Calculated properties

We ran BEEF-vdW on hexagonal Al₅Ag (#189) and found that its density of electronic states g(E) within roughly 0.2 eV on either side of the Fermi level is 0.425 states/eV per atom.